Relaxed structures from a DFT study of an O vacancy in amorphous InGaZnO4 (cooled at 270 K/ps)

They can include metastable forms and reference structures, such as a clean host or a free molecule. Learned potentials proposed many of the starting structures, and made any amorphous part.

A periodic cell (Ga24In24O95Zn24, charge +2), relaxed in HSE06:
167
Lattice="12.9055 0 0 0 12.9055 0 0 0 12.9055" pbc="T T T"
Zn 10.964 11.05 0.028
O 6.085 9.588 0.113
In 10.193 7.691 0.343
Ga 4.306 3.032 0.597
O 2.911 9.939 0.586
Zn 1.38 11.302 0.574
In 3.629 6.318 0.764
In 0.381 6.934 0.852
O 12.588 10.622 0.911
O 10.741 5.707 1.012
O 5.458 12.37 0.952
O 1.175 5.006 1.134
O 9.235 11.264 1.138
O 8.141 4.145 1.174
O 8.466 8.546 1.31
In 9.655 0.406 1.648
Ga 1.68 1.539 1.599
O 5.786 2.815 1.645
O 10.649 2.418 1.677
Zn 9.919 4.213 1.855
O 11.694 7.961 1.887
O 1.896 12.682 1.876
In 6.498 8.632 1.981
O 3.251 2.448 2.051
O 4.553 7.883 2.1
O 1.835 7.677 2.231
Ga 3.077 9.03 2.177
Ga 7.088 3.79 2.54
O 3.827 5.251 2.527
Zn 12.247 9.71 2.584
Zn 6.506 12.01 2.579
O 0.67 2.575 2.722
Zn 9.024 9.999 2.696
In 2.022 4.238 2.888
O 8.049 0.259 2.955
O 11.247 0.167 3.053
Zn 10.751 6.692 3.114
O 7.062 10.253 3.229
In 5.005 1.936 3.351
O 3.385 10.22 3.521
In 2.982 12.188 3.515
In 11.708 2.167 3.577
O 9.486 5.132 3.627
O 6.549 5.189 3.589
O 10.643 10.229 3.836
O 4.978 12.834 3.76
In 4.702 6.539 3.924
O 6.546 7.645 3.981
O 0.616 9.409 4.027
O 7.043 2.623 4.066
O 9.255 7.713 4.071
Ga 8.012 6.312 4.203
In 1.274 7.427 4.212
Ga 10.986 11.946 4.441
O 9.766 2.223 4.543
Ga 8.244 1.129 4.55
O 1.68 5.383 4.563
O 12.128 7.061 4.569
O 2.382 0.589 4.939
O 4.339 3.061 4.881
O 3.255 7.869 4.992
O 11.761 4.117 5.201
In 6.747 9.27 5.278
O 12.65 11.882 5.299
Ga 3.425 9.667 5.407
In 9.623 4.045 5.51
In 6.128 4.062 5.528
In 10.319 8.684 5.522
O 12.688 1.794 5.589
O 9.786 12.754 5.597
Ga 0.382 10.177 5.658
Zn 5.393 12.336 5.655
O 5.074 10.447 5.756
Ga 0.847 0.296 5.901
O 7.14 0.351 5.894
O 7.962 5.359 5.892
O 4.772 5.655 5.866
Ga 11.974 5.837 5.876
O 8.576 9.887 5.943
Zn 3.307 1.962 6.053
Zn 2.806 5.108 6.118
O 2.069 10.577 6.184
Zn 10.771 1.355 6.54
Ga 0.276 3.4 6.515
O 11.928 9.384 6.627
O 10.496 6.577 6.764
O 2.21 3.341 6.88
In 8.53 11.703 6.907
O 6.392 8.059 6.99
O 0.271 5.213 7.107
O 4.586 0.63 7.166
O 9.859 2.905 7.245
O 6.535 2.965 7.194
Zn 8.516 6.272 7.537
O 1.655 0.592 7.575
In 4.726 7.021 7.579
Ga 6.422 1.192 7.692
O 11.859 0.394 7.834
O 2.992 5.961 7.929
O 3.442 8.662 8.059
O 12.705 3.011 8.337
O 7.267 12.564 8.34
Ga 3.271 0.139 8.367
Zn 11.292 9.889 8.409
O 9.747 11.07 8.406
Zn 11.235 6.807 8.553
O 8.605 7.832 8.594
Ga 0.295 1.302 8.685
Zn 1.974 7.572 8.665
Zn 2.926 4.193 8.754
Ga 6.941 8.514 8.796
O 6.024 10.22 8.949
Zn 6.681 3.735 9
O 8.319 4.834 8.958
Ga 0.176 4.879 9.041
Ga 4.19 9.91 9.146
O 3.08 11.396 9.084
In 10.053 3.307 9.24
O 0.364 6.782 9.169
In 10.792 12.494 9.412
O 6.343 1.799 9.53
O 11.113 8.385 9.549
O 11.279 5.035 9.586
O 5.671 7.3 9.555
O 4.628 3.983 9.662
O 12.144 11.023 9.833
O 3.275 1.309 9.863
Ga 6.849 11.66 9.887
O 10.002 1.353 10.013
O 1.553 4.266 10.115
In 1.217 11.197 10.136
O 0.676 0.497 10.271
Ga 4.801 2.251 10.333
Zn 9.379 8.339 10.381
O 1.41 9.158 10.381
Zn 12.704 8.098 10.603
Ga 8.308 5.297 10.768
O 7.433 8.882 10.836
O 4.268 9.426 10.986
Zn 5.048 5.271 11.127
O 8.26 11.695 11.065
O 5.566 12.253 11.129
O 6.79 4.397 11.241
Ga 2.158 0.83 11.313
O 9.442 3.825 11.303
Ga 5.763 8.247 11.359
Zn 9.048 0.539 11.476
O 9.319 6.613 11.484
In 11.056 5.172 11.823
Zn 2.603 8.689 11.799
O 2.373 11.977 11.862
O 12.321 3.543 12.03
O 4.814 1.862 12.145
O 12.081 7.037 12.076
O 10.092 9.44 12.073
In 1.439 4.089 12.167
O 5.157 6.8 12.289
Ga 6.111 0.527 12.507
Zn 7.827 3.204 12.456
O 3.631 4.413 12.541
O 2.111 7.024 12.476
In 8.139 10.134 12.511
In 4.502 10.996 12.513
O 10.69 0.29 12.67
O 7.749 1.288 12.688
O 1.786 1.982 12.683
Zn 11.449 2.065 12.749
